Relaxed structures from a DFT study of Cd on Ga's site at the threading edge (a-type) dislocation in GaN (P63mc)

They can include metastable forms and reference structures, such as a clean host or a free molecule. Learned potentials proposed many of the starting structures, and made any amorphous part.

The defect in the dipole's cell (CdGa339N340, net moment 1 μB), relaxed in r2SCAN:
680
Lattice="27.1054 0 -0.0001 1.511 27.6512 -0.0001 0 0 10.3674" pbc="T T T"
Ga 4.125 4.738 -0.001
Ga 7.867 4.754 0
Ga 17.972 9.803 0.002
Ga 21.074 9.769 0.002
Ga 24.167 9.849 0.002
Ga 14.909 9.941 0.001
Ga 27.196 10.049 0.001
Ga 11.894 10.129 0
Ga 19.516 12.537 0.004
Ga 22.58 12.559 0.004
Ga 16.493 12.689 0.002
Ga 25.588 12.766 0.001
Ga 13.498 12.893 0
Ga 1.443 13.061 -0.001
Ga 10.524 13.123 0
Ga 21.037 15.246 0
Ga 18.048 15.416 0.001
Ga 24.017 15.465 0
Ga 15.073 15.66 0.001
Ga 26.979 15.771 0.001
Ga 12.076 15.861 0.002
Ga 2.894 15.976 0.002
Ga 9.044 16.015 0.002
Ga 5.967 16.057 0.001
Ga 16.722 18.415 0.008
Ga 25.328 18.483 0.003
Ga 13.694 18.603 0.003
Ga 1.27 18.687 0.003
Ga 10.619 18.746 0.002
Ga 4.376 18.797 0.002
Ga 7.504 18.816 0.001
Ga 15.558 21.288 -0.001
Ga 9.113 21.542 -0.001
Ga 5.891 21.559 -0.001
Ga 17.486 23.909 0.001
Ga 24.571 23.924 0.001
Ga 14.13 24.076 0.002
Ga 19.348 26.489 0.003
Ga 22.736 26.513 0.002
Ga 15.937 26.667 0.006
Ga 26.152 26.675 -0.001
Ga 12.552 26.84 -0.001
N 17.976 9.811 1.947
N 21.078 9.775 1.946
N 24.172 9.858 1.945
N 14.905 9.952 1.948
N 11.876 10.143 1.945
N 27.211 10.06 1.943
N 3.035 10.382 1.924
N 8.941 10.42 1.924
N 5.987 10.653 1.9
N 19.524 12.55 1.939
N 22.575 12.572 1.938
N 16.501 12.699 1.943
N 25.578 12.781 1.941
N 13.505 12.91 1.945
N 1.433 13.073 1.937
N 10.53 13.135 1.939
N 4.436 13.297 1.929
N 7.524 13.316 1.93
N 21.04 15.263 1.922
N 18.047 15.415 1.934
N 24.013 15.478 1.934
N 15.077 15.671 1.945
N 26.968 15.788 1.942
N 12.083 15.877 1.944
N 2.882 15.993 1.94
N 9.054 16.031 1.941
N 5.966 16.071 1.94
N 19.599 18.05 1.915
N 22.46 18.121 1.914
N 16.681 18.407 1.946
N 25.352 18.501 1.941
N 13.677 18.614 1.945
N 1.279 18.698 1.943
N 4.378 18.803 1.945
N 7.505 18.821 1.946
N 10.616 18.755 1.946
N 18.568 20.987 1.878
N 23.415 21.167 1.942
N 26.573 21.345 1.947
N 21.304 23.748 1.916
N 17.334 23.948 1.911
N 19.526 1.533 1.963
N 16.195 1.587 1.964
N 22.877 1.595 1.963
N 26.262 1.736 1.962
N 12.809 1.758 1.963
N 2.565 1.916 1.965
N 9.418 1.93 1.966
N 5.995 2.092 1.972
N 17.883 4.279 1.958
N 21.168 4.267 1.959
N 24.482 4.345 1.959
N 14.587 4.371 1.961
N 0.737 4.502 1.962
N 11.239 4.54 1.963
N 4.171 4.713 1.971
N 7.817 4.73 1.972
N 19.525 7.008 1.953
N 22.736 7.032 1.954
N 16.323 7.072 1.954
N 13.12 7.212 1.955
N 25.96 7.15 1.954
N 2.095 7.367 1.952
N 9.89 7.415 1.953
N 5.211 7.8 1.95
N 6.78 7.81 1.951
N 15.473 21.294 1.952
N 12.303 21.445 1.951
N 2.675 21.485 1.951
N 9.107 21.537 1.952
N 5.894 21.552 1.952
N 24.62 23.91 1.965
N 14.09 24.066 1.961
N 27.976 24.088 1.958
N 4.203 24.227 1.958
N 10.791 24.214 1.958
N 7.502 24.271 1.959
N 19.361 26.443 1.973
N 22.763 26.508 1.969
N 15.915 26.668 1.966
N 26.163 26.651 1.963
N 2.452 26.821 1.962
N 12.543 26.822 1.962
N 5.833 26.972 1.964
N 9.176 26.972 1.965
Ga 17.853 0.661 2.588
Ga 21.212 0.699 2.592
Ga 14.464 0.839 2.593
Ga 24.597 0.837 2.591
Ga 0.896 1.007 2.592
Ga 11.082 1.008 2.592
Ga 4.311 1.175 2.589
Ga 7.68 1.175 2.589
Ga 16.22 3.434 2.59
Ga 19.521 3.38 2.591
Ga 22.84 3.435 2.591
Ga 12.878 3.593 2.591
Ga 26.193 3.573 2.591
Ga 2.488 3.756 2.595
Ga 9.498 3.771 2.595
Ga 5.997 3.97 2.596
Ga 17.908 6.12 2.592
Ga 21.136 6.107 2.592
Ga 14.685 6.213 2.591
Ga 24.379 6.182 2.591
Ga 0.533 6.337 2.59
Ga 11.447 6.379 2.59
Ga 3.82 6.535 2.591
Ga 8.174 6.555 2.593
Ga 19.519 8.844 2.595
Ga 16.399 8.911 2.595
Ga 22.651 8.866 2.595
Ga 25.76 8.982 2.596
Ga 13.322 9.054 2.595
Ga 1.701 9.191 2.596
Ga 10.289 9.246 2.596
Ga 4.61 9.556 2.589
Ga 7.377 9.572 2.589
Ga 17.975 11.639 2.596
Ga 21.057 11.6 2.596
Ga 24.135 11.685 2.596
Ga 14.941 11.793 2.595
Ga 27.152 11.9 2.593
Ga 11.942 11.993 2.593
Ga 3.006 12.201 2.592
Ga 8.97 12.24 2.592
Ga 5.986 12.408 2.591
Ga 19.506 14.359 2.595
Ga 22.58 14.379 2.596
Ga 16.491 14.528 2.593
Ga 25.581 14.609 2.592
Ga 13.516 14.757 2.592
Ga 1.435 14.902 2.592
Ga 10.525 14.967 2.592
Ga 4.444 15.1 2.594
Ga 7.504 15.12 2.593
Ga 21.043 17.033 2.594
Ga 18.04 17.223 2.591
Ga 24.017 17.286 2.591
Ga 15.114 17.516 2.593
Ga 26.935 17.622 2.593
Ga 12.107 17.715 2.592
Ga 2.858 17.815 2.593
Ga 5.949 17.891 2.592
Ga 9.047 17.855 2.592
Ga 19.794 19.818 2.575
Ga 22.207 19.887 2.57
Ga 16.949 20.242 2.584
Ga 25.084 20.32 2.585
Ga 13.844 20.45 2.586
Ga 28.221 20.521 2.587
Ga 4.305 20.63 2.589
Ga 10.684 20.587 2.588
Ga 7.5 20.65 2.589
Cd 19.271 22.988 2.57
Ga 22.969 22.986 2.59
Ga 15.725 23.133 2.581
Ga 26.347 23.17 2.587
Ga 2.573 23.316 2.587
Ga 12.412 23.281 2.587
Ga 5.866 23.386 2.588
Ga 9.137 23.373 2.588
Ga 21.093 25.569 2.584
Ga 17.568 25.712 2.583
Ga 24.498 25.748 2.586
Ga 14.196 25.9 2.586
Ga 27.899 25.921 2.589
Ga 4.173 26.067 2.589
Ga 7.506 26.114 2.588
Ga 10.833 26.055 2.588
N 17.913 6.126 4.545
N 21.13 6.115 4.545
N 14.71 6.215 4.544
N 24.353 6.187 4.544
N 0.451 6.328 4.54
N 11.533 6.365 4.541
N 3.562 6.494 4.52
N 8.436 6.512 4.521
N 19.516 8.841 4.539
N 16.402 8.903 4.539
N 22.645 8.864 4.538
N 13.339 9.04 4.537
N 25.743 8.973 4.536
N 1.662 9.171 4.531
N 10.331 9.223 4.533
N 4.538 9.541 4.501
N 7.452 9.557 4.502
N 17.966 11.628 4.535
N 21.056 11.593 4.534
N 24.141 11.674 4.533
N 14.936 11.779 4.536
N 27.157 11.885 4.533
N 11.939 11.975 4.536
N 3.002 12.196 4.523
N 8.976 12.234 4.524
N 5.987 12.373 4.511
N 19.498 14.345 4.526
N 22.588 14.368 4.526
N 16.49 14.522 4.532
N 25.588 14.6 4.53
N 13.512 14.742 4.537
N 1.441 14.892 4.531
N 10.519 14.956 4.533
N 4.45 15.084 4.528
N 7.497 15.103 4.528
N 21.039 17.009 4.507
N 18.08 17.239 4.519
N 23.988 17.292 4.518
N 15.142 17.511 4.539
N 26.917 17.614 4.535
N 12.114 17.704 4.539
N 2.853 17.807 4.536
N 9.044 17.846 4.537
N 5.945 17.885 4.536
N 20.233 19.855 4.525
N 21.813 19.874 4.521
N 17.131 20.246 4.549
N 24.934 20.306 4.54
N 13.896 20.445 4.546
N 28.177 20.521 4.544
N 4.292 20.634 4.544
N 10.696 20.586 4.545
N 7.498 20.653 4.544
N 5.863 23.4 4.55
N 17.85 0.697 4.556
N 21.207 0.71 4.559
N 14.47 0.856 4.557
N 24.594 0.861 4.554
N 0.893 1.034 4.556
N 11.084 1.03 4.557
N 4.315 1.207 4.56
N 7.675 1.206 4.561
N 19.522 3.398 4.552
N 16.219 3.453 4.552
N 22.835 3.451 4.552
N 12.888 3.605 4.553
N 26.183 3.591 4.552
N 2.474 3.77 4.559
N 9.512 3.782 4.56
N 5.996 4.03 4.572
N 22.887 22.967 4.571
N 15.776 23.129 4.562
N 26.314 23.173 4.556
N 2.562 23.331 4.551
N 12.429 23.29 4.553
N 9.14 23.385 4.55
N 21.051 25.585 4.568
N 17.601 25.74 4.558
N 24.484 25.764 4.555
N 14.203 25.92 4.553
N 27.892 25.944 4.554
N 4.174 26.093 4.555
N 7.505 26.135 4.554
N 10.83 26.078 4.555
N 19.23 22.957 4.805
Ga 4.885 7.717 5.085
Ga 7.111 7.731 5.087
Ga 16.191 1.609 5.181
Ga 19.523 1.553 5.181
Ga 22.868 1.611 5.182
Ga 12.819 1.77 5.183
Ga 26.255 1.761 5.182
Ga 2.56 1.939 5.182
Ga 9.427 1.947 5.182
Ga 5.998 2.123 5.179
Ga 17.883 4.29 5.181
Ga 21.164 4.281 5.181
Ga 14.593 4.382 5.179
Ga 24.471 4.359 5.18
Ga 0.716 4.513 5.177
Ga 11.263 4.545 5.177
Ga 4.125 4.738 5.183
Ga 7.868 4.753 5.184
Ga 19.522 7.011 5.182
Ga 22.721 7.035 5.181
Ga 16.334 7.072 5.181
Ga 25.914 7.149 5.18
Ga 13.166 7.207 5.178
Ga 1.948 7.356 5.179
Ga 10.042 7.401 5.179
Ga 17.972 9.803 5.186
Ga 21.074 9.769 5.186
Ga 24.166 9.85 5.187
Ga 14.909 9.941 5.185
Ga 27.196 10.049 5.185
Ga 11.894 10.129 5.184
Ga 3.013 10.379 5.179
Ga 8.968 10.416 5.179
Ga 5.99 10.576 5.167
Ga 19.516 12.537 5.189
Ga 22.579 12.56 5.189
Ga 16.493 12.688 5.186
Ga 25.588 12.767 5.185
Ga 13.498 12.893 5.184
Ga 1.443 13.061 5.183
Ga 10.525 13.123 5.184
Ga 4.451 13.268 5.182
Ga 7.513 13.287 5.183
Ga 21.036 15.245 5.194
Ga 18.046 15.414 5.189
Ga 24.018 15.465 5.188
Ga 15.073 15.661 5.186
Ga 26.979 15.771 5.185
Ga 12.077 15.862 5.186
Ga 2.894 15.976 5.186
Ga 9.044 16.015 5.186
Ga 5.967 16.057 5.185
Ga 19.638 18.076 5.198
Ga 22.416 18.103 5.196
Ga 16.725 18.417 5.19
Ga 25.328 18.482 5.192
Ga 13.696 18.605 5.187
Ga 1.27 18.687 5.187
Ga 10.62 18.747 5.186
Ga 4.375 18.797 5.185
Ga 7.504 18.816 5.185
Ga 18.829 21.138 5.229
Ga 23.233 21.163 5.189
Ga 15.567 21.292 5.178
Ga 26.506 21.341 5.183
Ga 12.334 21.448 5.182
Ga 2.656 21.492 5.182
Ga 9.114 21.542 5.183
Ga 5.891 21.559 5.183
Ga 21.03 23.712 5.237
Ga 17.533 23.9 5.216
Ga 24.562 23.928 5.189
Ga 14.14 24.077 5.181
Ga 27.959 24.107 5.184
Ga 4.201 24.246 5.182
Ga 10.805 24.228 5.182
Ga 7.506 24.286 5.182
Ga 19.349 26.487 5.174
Ga 22.731 26.504 5.181
Ga 15.94 26.661 5.18
Ga 26.15 26.674 5.183
Ga 2.449 26.848 5.183
Ga 12.554 26.838 5.182
Ga 5.838 26.996 5.181
Ga 9.177 26.993 5.181
N 19.525 1.532 7.146
N 16.194 1.586 7.147
N 22.868 1.584 7.147
N 12.815 1.749 7.147
N 26.259 1.734 7.146
N 2.565 1.915 7.149
N 9.421 1.927 7.15
N 17.883 4.278 7.143
N 21.168 4.266 7.142
N 24.479 4.341 7.143
N 14.587 4.37 7.144
N 0.736 4.501 7.146
N 11.241 4.537 7.147
N 19.525 7.008 7.137
N 22.735 7.032 7.137
N 16.323 7.072 7.138
N 25.959 7.149 7.138
N 13.12 7.212 7.139
N 2.095 7.366 7.135
N 9.891 7.414 7.136
N 5.212 7.8 7.134
N 6.78 7.809 7.135
N 17.976 9.813 7.131
N 21.077 9.778 7.13
N 24.171 9.86 7.129
N 14.905 9.953 7.132
N 11.877 10.144 7.129
N 27.211 10.059 7.127
N 3.035 10.381 7.107
N 8.942 10.42 7.108
N 5.987 10.653 7.084
N 19.525 12.557 7.123
N 22.572 12.58 7.123
N 16.501 12.702 7.127
N 25.58 12.779 7.124
N 13.507 12.913 7.129
N 1.434 13.072 7.121
N 10.531 13.135 7.122
N 4.436 13.296 7.113
N 7.525 13.316 7.114
N 21.036 15.287 7.111
N 18.045 15.425 7.121
N 24.019 15.476 7.119
N 15.079 15.679 7.129
N 26.97 15.787 7.126
N 12.084 15.878 7.127
N 2.883 15.993 7.124
N 9.055 16.032 7.124
N 5.967 16.071 7.124
N 19.572 18.101 7.102
N 22.482 18.131 7.1
N 16.687 18.429 7.125
N 25.361 18.501 7.126
N 13.679 18.617 7.129
N 1.283 18.698 7.127
N 4.38 18.803 7.129
N 7.506 18.822 7.129
N 10.618 18.756 7.129
N 23.463 21.172 7.112
N 15.479 21.294 7.127
N 26.58 21.343 7.132
N 12.307 21.446 7.135
N 2.678 21.485 7.134
N 9.109 21.538 7.136
N 5.896 21.552 7.136
N 14.122 24.064 7.141
N 27.966 24.086 7.143
N 4.202 24.227 7.142
N 10.801 24.212 7.143
N 7.505 24.271 7.143
N 19.355 26.458 7.148
N 15.934 26.641 7.145
N 26.153 26.645 7.147
N 2.45 26.82 7.146
N 12.55 26.817 7.146
N 5.833 26.971 7.148
N 9.178 26.971 7.148
N 5.996 2.091 7.156
N 4.17 4.712 7.154
N 7.818 4.729 7.155
N 18.578 21.129 7.158
N 21.075 23.653 7.208
N 17.488 23.888 7.185
N 24.58 23.908 7.15
N 22.733 26.473 7.151
Ga 19.902 19.921 7.708
Ga 22.138 19.959 7.683
Ga 17.853 0.668 7.774
Ga 21.202 0.681 7.773
Ga 14.47 0.827 7.774
Ga 24.594 0.832 7.774
Ga 0.894 1.006 7.775
Ga 11.084 1.004 7.776
Ga 4.311 1.174 7.773
Ga 7.681 1.174 7.773
Ga 16.218 3.434 7.774
Ga 19.522 3.379 7.775
Ga 22.836 3.429 7.774
Ga 12.881 3.588 7.775
Ga 26.191 3.571 7.775
Ga 2.487 3.755 7.779
Ga 9.499 3.77 7.779
Ga 5.997 3.969 7.779
Ga 17.908 6.119 7.776
Ga 21.136 6.106 7.776
Ga 14.685 6.213 7.775
Ga 24.377 6.18 7.775
Ga 0.532 6.336 7.774
Ga 11.448 6.377 7.774
Ga 3.82 6.534 7.775
Ga 8.175 6.554 7.776
Ga 19.519 8.845 7.779
Ga 16.4 8.912 7.779
Ga 22.651 8.867 7.779
Ga 25.759 8.983 7.779
Ga 13.322 9.054 7.779
Ga 1.701 9.19 7.78
Ga 10.29 9.246 7.78
Ga 4.611 9.556 7.773
Ga 7.377 9.571 7.772
Ga 17.976 11.643 7.779
Ga 21.056 11.604 7.779
Ga 24.132 11.688 7.779
Ga 14.941 11.795 7.778
Ga 27.152 11.899 7.776
Ga 11.943 11.995 7.776
Ga 3.007 12.2 7.775
Ga 8.971 12.24 7.775
Ga 5.987 12.408 7.775
Ga 19.507 14.37 7.779
Ga 22.575 14.392 7.778
Ga 16.493 14.533 7.777
Ga 25.582 14.608 7.776
Ga 13.518 14.761 7.776
Ga 1.437 14.901 7.776
Ga 10.526 14.967 7.776
Ga 4.445 15.1 7.777
Ga 7.505 15.12 7.777
Ga 21.036 17.081 7.764
Ga 18.047 17.242 7.776
Ga 24.014 17.291 7.774
Ga 15.121 17.526 7.776
Ga 26.938 17.622 7.777
Ga 12.109 17.716 7.776
Ga 2.86 17.815 7.777
Ga 5.95 17.892 7.776
Ga 9.049 17.856 7.776
Ga 16.958 20.255 7.778
Ga 25.082 20.318 7.774
Ga 13.849 20.452 7.77
Ga 28.224 20.522 7.77
Ga 4.307 20.63 7.772
Ga 10.686 20.588 7.772
Ga 7.502 20.651 7.773
Ga 19.15 22.919 7.783
Ga 22.927 22.948 7.772
Ga 15.743 23.118 7.769
Ga 26.33 23.165 7.767
Ga 2.568 23.315 7.77
Ga 12.426 23.28 7.769
Ga 5.866 23.386 7.772
Ga 9.141 23.373 7.771
Ga 21.046 25.561 7.776
Ga 17.594 25.725 7.779
Ga 24.484 25.741 7.774
Ga 14.203 25.896 7.774
Ga 27.894 25.919 7.773
Ga 4.172 26.067 7.772
Ga 7.507 26.114 7.772
Ga 10.836 26.054 7.772
N 17.85 0.699 9.742
N 21.208 0.713 9.738
N 14.468 0.857 9.737
N 24.595 0.861 9.737
N 0.893 1.035 9.739
N 11.083 1.03 9.74
N 4.315 1.208 9.744
N 7.675 1.206 9.744
N 19.523 3.399 9.735
N 16.219 3.454 9.736
N 22.836 3.452 9.734
N 12.887 3.606 9.736
N 26.183 3.591 9.735
N 2.474 3.77 9.743
N 9.511 3.782 9.744
N 17.913 6.126 9.729
N 21.13 6.115 9.729
N 14.71 6.215 9.728
N 24.353 6.187 9.727
N 0.451 6.328 9.724
N 11.532 6.366 9.724
N 3.562 6.494 9.704
N 8.436 6.512 9.705
N 19.516 8.841 9.723
N 16.402 8.903 9.722
N 22.645 8.864 9.722
N 13.339 9.04 9.721
N 25.744 8.973 9.719
N 1.662 9.171 9.715
N 10.331 9.223 9.716
N 4.538 9.541 9.685
N 7.452 9.557 9.685
N 17.966 11.628 9.718
N 21.056 11.592 9.718
N 24.141 11.673 9.717
N 14.936 11.779 9.72
N 27.157 11.885 9.717
N 11.939 11.975 9.72
N 3.002 12.196 9.707
N 8.976 12.234 9.707
N 5.987 12.373 9.695
N 19.497 14.344 9.709
N 22.589 14.366 9.708
N 16.49 14.522 9.716
N 25.588 14.599 9.715
N 13.512 14.741 9.72
N 1.442 14.892 9.715
N 10.518 14.955 9.717
N 4.45 15.084 9.712
N 7.496 15.103 9.712
N 21.04 17.007 9.682
N 18.081 17.242 9.707
N 23.989 17.29 9.705
N 15.141 17.509 9.721
N 26.918 17.613 9.72
N 12.113 17.703 9.722
N 2.853 17.807 9.72
N 9.044 17.846 9.721
N 5.945 17.885 9.72
N 20.25 19.848 9.741
N 21.819 19.87 9.737
N 17.104 20.239 9.723
N 24.936 20.308 9.733
N 13.889 20.444 9.73
N 28.179 20.521 9.729
N 4.292 20.634 9.728
N 10.694 20.586 9.728
N 7.498 20.653 9.728
N 22.909 22.955 9.731
N 15.75 23.119 9.726
N 26.317 23.173 9.734
N 2.562 23.331 9.733
N 12.425 23.291 9.733
N 5.862 23.4 9.733
N 9.138 23.385 9.733
N 21.05 25.606 9.742
N 17.601 25.757 9.737
N 24.483 25.764 9.741
N 14.203 25.92 9.739
N 27.893 25.944 9.737
N 4.174 26.093 9.738
N 7.505 26.135 9.737
N 10.83 26.078 9.738
N 5.996 4.03 9.756
N 19.212 22.943 9.769
Ga 4.885 7.717 10.269
Ga 7.111 7.731 10.27
Ga 16.19 1.609 10.365
Ga 19.524 1.554 10.365
Ga 22.869 1.613 10.365
Ga 12.819 1.771 10.366
Ga 26.255 1.761 10.365
Ga 2.56 1.939 10.365
Ga 9.427 1.947 10.365
Ga 5.997 2.123 10.363
Ga 17.883 4.29 10.364
Ga 21.165 4.281 10.365
Ga 14.593 4.383 10.363
Ga 24.471 4.359 10.363
Ga 0.716 4.514 10.361
Ga 11.262 4.546 10.36
Ga 19.522 7.011 10.366
Ga 22.721 7.035 10.365
Ga 16.333 7.072 10.365
Ga 25.914 7.149 10.363
Ga 13.166 7.208 10.362
Ga 1.948 7.356 10.363
Ga 10.042 7.401 10.363
Ga 3.013 10.379 10.362
Ga 8.968 10.416 10.362
Ga 5.99 10.576 10.351
Ga 4.451 13.268 10.366
Ga 7.513 13.287 10.366
Ga 19.646 18.087 10.36
Ga 22.414 18.113 10.355
Ga 18.829 21.106 10.359
Ga 23.213 21.145 10.364
Ga 26.505 21.341 10.361
Ga 12.33 21.448 10.366
Ga 2.656 21.492 10.366
Ga 21.098 23.73 10.358
Ga 27.961 24.108 10.365
Ga 4.202 24.246 10.365
Ga 10.802 24.228 10.365
Ga 7.505 24.286 10.365
Ga 2.45 26.848 10.366
Ga 5.838 26.997 10.365
Ga 9.176 26.994 10.365
